- triclinic Zr$_8$CN$_7$ (#2): PBE density of states within about 0.4 eV of the Fermi level 0.314 states/eV per atom
- monoclinic Pb$_6$C$_4$SnGe (#5): PBE density of states within about 0.4 eV of the Fermi level 0.242 states/eV per atom, energy of mixing from Pb3C2Ge and Pb3C2Sn in the C2221 structure 7.196 meV/atom
- monoclinic Cu$_4$BiAsP$_2$S$_4$ (#6): PBE density of states within about 0.4 eV of the Fermi level 0.120 states/eV per atom
- rhombohedral strontium copper arsenide (SrCu$_4$As$_2$) (#166), Si replacing As, with 25% silicon: PBEsol density of states within about 0.4 eV of the Fermi level 0.286 states/eV per atom
- tetragonal intermetallic Fe$_2$Co$_3$ (#139), neutral vacant Co site (14-fold site), 25 atoms/cell: PBE density of states within about 0.4 eV of the Fermi level 0.772 states/eV per atom, spin polarisation near the Fermi level -58.49 %, net spin moment of the cell 50.97 μB, largest spin moment on one atom 2.774 μB
- orthorhombic GaAlNP (#25): PBEsol (remark: doubtful) density of states within about 0.4 eV of the Fermi level 0.049 states/eV per atom
- rhombohedral ordered Si$_{0.5}$Ge$_{0.125}$Sn$_{0.375}$ (#160), neutral Sn-on-Si antisite defect (site 4 of 4), 32 atoms/cell: LDA density of states within about 0.4 eV of the Fermi level 0.073 states/eV per atom
- trigonal Si$_3$CGe$_2$ (#156), P replacing Ge (site 2 of 2), with 25% phosphorus: PBEsol density of states within about 0.4 eV of the Fermi level 0.267 states/eV per atom
- Ge2SbGaTe5 (P3m1), Br substituting for Te (next to 6 Ge), 20% Br: rSCAN (remark: doubtful: the average over energy may be far from the value at the Fermi level itself, and can even change the other way) density of states within about 0.4 eV of the Fermi level 0.218 states/eV per atom
- monoclinic magnesium nickel platinum boride (Mg$_3$Ni$_{18}$Pt$_2$B$_6$) (#8), far configuration: r²SCAN (remark: doubtful) density of states within about 0.4 eV of the Fermi level 0.684 states/eV per atom
- hexagonal niobium molybdenum boride (NbMoB$_4$) (#191): rev-vdW-DF2 density of states within about 0.4 eV of the Fermi level 0.385 states/eV per atom
- monoclinic zirconium aluminum carbide (Zr$_5$Al$_2$C$_3$) (#12), neutral vacant C site (site 1 of 2), 30 atoms/cell: PBE density of states within about 0.4 eV of the Fermi level 0.428 states/eV per atom
- rhombohedral In$_2$CTe (#160), Zn replacing In (3-fold site), with 25% zinc: PBEsol density of states within about 0.4 eV of the Fermi level 0.262 states/eV per atom
- HfB2 (P-3m1), neutral N interstitial, 54-atom cell: PBE density of states within about 0.4 eV of the Fermi level 0.120 states/eV per atom
- orthorhombic In$_2$Al$_2$N$_3$P (#25), Pb replacing Al (next to 2 N), on 1 of 8 sublattice sites: optB88-vdW density of states within about 0.4 eV of the Fermi level 0.155 states/eV per atom
- Pt2GeSi (Pm), neutral Si-on-Ge antisite (site 2 of 4), 32-atom cell: PBEsol density of states within about 0.4 eV of the Fermi level 0.259 states/eV per atom